Hf(C<sub>2</sub>H<sub>3</sub>O<sub>2</sub>)<sub>2</sub>(H<sub>2</sub>O)<sub>4</sub>²⁺ (aq), dodecahedral, singlet, ligand bound by 4 carboxyl O; ligand, in any protonation state: acetate
functional: ωB97M-V/SMD//B3LYP-D4 with no outer waters
HOMO level: -11.531 eV
lowest unoccupied molecular orbital (LUMO) energy (state may be diffuse): 0.446 eV
continuum solvation energy: -873.0 kJ/mol
dipole moment relative to the centre of mass: 10.42 D

aqueous-phase [WO(C<sub>6</sub>H<sub>4</sub>O<sub>2</sub>)<sub>2</sub>(OH)]−, distorted octahedral, singlet, ligand bound by 4 phenolic O; ligand, in any protonation state: catecholate
functional: ωB97M-V/SMD//B3LYP-D4 with no outer waters
HOMO level: -7.848 eV
lowest unoccupied molecular orbital (LUMO) energy (state may be diffuse): -0.096 eV
continuum solvation energy: -214.4 kJ/mol
dipole moment relative to the centre of mass: 4.90 D

aqueous [Mn(C5H7O2)(OH)(H2O)2], distorted trigonal bipyramidal, sextet, ligand bound by 2 carbonyl O; ligand, in any protonation state: acetylacetonate
functional: ωB97M-V/SMD//B3LYP-D4 with no outer waters
HOMO level: -8.344 eV
lowest unoccupied molecular orbital (LUMO) energy (state may be diffuse): 0.665 eV
continuum solvation energy: -115.0 kJ/mol
dipole moment: 6.13 D

aqueous-phase [TiF<sub>3</sub>(OH)(H<sub>2</sub>O)<sub>2</sub>]−, octahedral, one unpaired electron
functional: ωB97M-V/SMD//B3LYP-D4 with no outer waters
HOMO level: -7.010 eV
lowest unoccupied molecular orbital (LUMO) energy (state may be diffuse): 0.711 eV
continuum solvation energy: -350.8 kJ/mol
dipole moment relative to the centre of mass: 7.17 D